According to r2SCAN+rVV10, adsorption structure of SiH₂Cl₂ on bare, non-hydroxylated β-Si₃N₄(0001) (undissociated, 0.67 molecules/nm²) (remark: partly dissociated, with a bond stretched by over 18%; the surface is metastable, as it has a lower form; at best metastable, as a reacted form is lower in r2SCAN+rVV10) has a Bader net charge on the adsorbed molecule or its fragments of 0.02 e and a shift in the local vacuum level above the surface upon adsorption of -0.36 eV.
At the rev-vdW-DF2 level, AlI adsorbed on Al/Ni-terminated NiAl(110) precovered with 10.7 O per nm² (0.94 nm² cell) (remark: the surface itself rearranges) shows a net adsorbate charge (Bader partitioning of the electron density) of 1.72 e, a work function change upon adsorption, ΔΦ of 0.03 eV and a highest unscaled harmonic adsorbate frequency ω_max of 435 cm⁻¹.
According to rev-vdW-DF2, OBO adsorbed on Mo(321) has a net adsorbate charge (Bader partitioning of the electron density) of -1.39 e, a ΔΦ (after minus before adsorption) at one adsorbate per 1.11 nm² of 0.22 eV and a highest unscaled harmonic adsorbate frequency ω_max of 1172 cm⁻¹.
According to r2SCAN+rVV10, acetic acid adsorbed on amorphous SiO2 with 4.1 Si-CH3 per nm² (undissociated, 0.69 molecules/nm²) (remark: one small patch, and a learned potential made the glass; at best metastable, as a reacted form is lower in r2SCAN+rVV10) has a Bader net charge on the adsorbed molecule or its fragments of -0.01 e and a shift in the local vacuum level above the surface upon adsorption of -0.04 eV.
According to rev-vdW-DF2, adsorbed CH₂OH on Si-terminated Mo₅Si₃(110) has a net adsorbate charge (Bader partitioning of the electron density) of -0.39 e, a ΔΦ (after minus before adsorption) at one adsorbate per 1.01 nm² of -0.45 eV and a highest unscaled harmonic adsorbate frequency ω_max of 3568 cm⁻¹.
According to r2SCAN+rVV10, ZnMe2 adsorbed on fluorinated bixbyite In2O3(111), with 10.1 F per nm² (coverage 0.56 per nm², intact) (remark: the gap nearly closes, so it's sensitive to the cell and method; one of several forms of this termination; at best metastable, as a reacted form is lower in r2SCAN+rVV10) has a Bader net charge on the adsorbed molecule or its fragments of 0.82 e, a shift in the local vacuum level above the surface upon adsorption of -1.07 eV and an absolute net spin population of the adsorbate from Hirshfeld analysis of 0.98 Bohr magnetons.
According to rev-vdW-DF2, Al(N(CH₃)₃) adsorbate on CoAl(110) with mixed Al/Co termination has a net adsorbate charge (Bader partitioning of the electron density) of 1.18 e, a ΔΦ (after minus before adsorption) at one adsorbate per 0.91 nm² of -2.40 eV and a highest unscaled harmonic adsorbate frequency ω_max of 3036 cm⁻¹.
At the rev-vdW-DF2 level, C2 adsorbed on the Co/Si termination of CoSi₂(110) shows a net adsorbate charge (Bader partitioning of the electron density) of -1.73 e, a ΔΦ (after minus before adsorption) at one adsorbate per 1.21 nm² of 0.11 eV and a highest unscaled harmonic adsorbate frequency ω_max of 1741 cm⁻¹.
According to rev-vdW-DF2, SiH₃ adsorbed on (111)-oriented NiSi with Ni/Si termination after predeposition of 2.6 Si atoms/nm² (A = 1.16 nm²) has a net adsorbate charge (Bader partitioning of the electron density) of 0.13 e, a work function change upon adsorption, ΔΦ of -0.11 eV and a highest unscaled harmonic adsorbate frequency ω_max of 2156 cm⁻¹.
According to rev-vdW-DF2, CH₃ adsorbed on the Al-terminated RuAl(100) surface pre-covered by 16.7 O nm⁻² (A = 1.07 nm²) (remark: the surface itself rearranges; the layer rearranges into a lower form than its reference; an adsorbed state may be short-lived; the layer has a lower arrangement that the search missed) has a net adsorbate charge (Bader partitioning of the electron density) of -0.74 e, a work function change upon adsorption, ΔΦ of 0.00 eV and a highest unscaled harmonic adsorbate frequency ω_max of 3015 cm⁻¹.
According to r2SCAN+rVV10, CH₄ adsorbed on the clean α-Al₂O₃(0001) surface (undissociated, 0.73 molecules/nm²) has a Bader net charge on the adsorbed molecule or its fragments of 0.01 e and a shift in the local vacuum level above the surface upon adsorption of -0.40 eV.
At the r2SCAN+rVV10 level, BuSH adsorbed on hydroxylated anatase TiO2(001), with 4.7 terminal OH per nm² (undissociated, 0.78 molecules/nm²) (remark: the real surface's reconstruction is left out) shows a Bader net charge on the adsorbed molecule or its fragments of 0.08 e and a shift in the local vacuum level above the surface upon adsorption of -0.10 eV.
At the rev-vdW-DF2 level, Si(CH₃)(OC(CF₃)(CHC(CF₃)(O))) on Ru(0001) shows a net adsorbate charge (Bader partitioning of the electron density) of -0.61 e, a ΔΦ (after minus before adsorption) at one adsorbate per 1.59 nm² of 0.00 eV and a highest unscaled harmonic adsorbate frequency ω_max of 3019 cm⁻¹.
At the r2SCAN+rVV10 level, H2S adsorbed on GaN(0001), with OH on three in four of the top Ga atoms and H2O on the rest (coverage 0.95 per nm², intact) (remark: the slab has an unscreened polarization field; the surface is metastable, as it has a lower form) shows a Bader net charge on the adsorbed molecule or its fragments of 0.02 e and a shift in the local vacuum level above the surface upon adsorption of 0.37 eV.
At the rev-vdW-DF2 level, Al(C2H5)3Cl adsorbed on Al/Sc-terminated Al3Sc(111) shows a net adsorbate charge (Bader partitioning of the electron density) of -0.93 e, a ΔΦ (after minus before adsorption) at one adsorbate per 1.16 nm² of 0.06 eV and a highest unscaled harmonic adsorbate frequency ω_max of 2990 cm⁻¹.
According to rev-vdW-DF2, Rh(CH₂CHCH)(CO)₂ adsorbed on the Rh (111) facet has a net adsorbate charge (Bader partitioning of the electron density) of -0.35 e, a ΔΦ (after minus before adsorption) at one adsorbate per 1.01 nm² of -0.21 eV and a highest unscaled harmonic adsorbate frequency ω_max of 3101 cm⁻¹.
At the rev-vdW-DF2 level, SiH2 adsorbed on W(110) shows a net adsorbate charge (Bader partitioning of the electron density) of -0.42 e, a ΔΦ (after minus before adsorption) at one adsorbate per 1.14 nm² of -0.12 eV and a highest unscaled harmonic adsorbate frequency ω_max of 2124 cm⁻¹.
According to rev-vdW-DF2, the SiH₃SiH adsorbate on the Si termination of HfSi(210) (axis convention b < c < a) (remark: an adsorbate has partly split) has a net adsorbate charge (Bader partitioning of the electron density) of -0.79 e, a ΔΦ (after minus before adsorption) at one adsorbate per 1.07 nm² of 0.36 eV and a highest unscaled harmonic adsorbate frequency ω_max of 2073 cm⁻¹.
According to rev-vdW-DF2, CH₂CC(O)CCHCHC adsorbed on the Ir (111) facet has a net adsorbate charge (Bader partitioning of the electron density) of -0.76 e, a ΔΦ (after minus before adsorption) at one adsorbate per 1.03 nm² of -0.07 eV and a highest unscaled harmonic adsorbate frequency ω_max of 3041 cm⁻¹.
According to rev-vdW-DF2, RhF adsorbed on the Al/Rh termination of RhAl(110) has a net adsorbate charge (Bader partitioning of the electron density) of -1.17 e, a ΔΦ (after minus before adsorption) at one adsorbate per 1.01 nm² of 0.83 eV and a highest unscaled harmonic adsorbate frequency ω_max of 574 cm⁻¹.
According to r2SCAN+rVV10, the H atom adsorbed on pristine Ge(100) in the p(2×2) buckled-dimer reconstruction (adsorbate loading of 0.78 per nm²) has a Bader net charge on the adsorbed molecule or its fragments of -0.31 e, a shift in the local vacuum level above the surface upon adsorption of -0.01 eV and an absolute net spin population of the adsorbate from Hirshfeld analysis of 0.00 Bohr magnetons.
At the rev-vdW-DF2 level, atomic P adsorbed on Si-terminated C54-TiSi2(111) shows a net adsorbate charge (Bader partitioning of the electron density) of -1.16 e, a ΔΦ (after minus before adsorption) at one adsorbate per 1.36 nm² of 0.09 eV and a highest unscaled harmonic adsorbate frequency ω_max of 303 cm⁻¹.
According to rev-vdW-DF2, SiH₂CH₃ adspecies on the Si-terminated (011) surface of PtSi (cell axes b < a < c) has a net adsorbate charge (Bader partitioning of the electron density) of 0.23 e, a ΔΦ (after minus before adsorption) at one adsorbate per 1.58 nm² of -0.18 eV and a highest unscaled harmonic adsorbate frequency ω_max of 3022 cm⁻¹.
At the r2SCAN+rVV10 level, adsorption system of CH₂ on hydroxylated ZrO₂(1̄11) (monoclinic phase), 4.5 bridging OH nm^-2 (undissociated, 0.75 molecules/nm²) shows a Bader net charge on the adsorbed molecule or its fragments of -0.01 e, a shift in the local vacuum level above the surface upon adsorption of -0.07 eV and an absolute net spin population of the adsorbate from Hirshfeld analysis of 0.00 Bohr magnetons.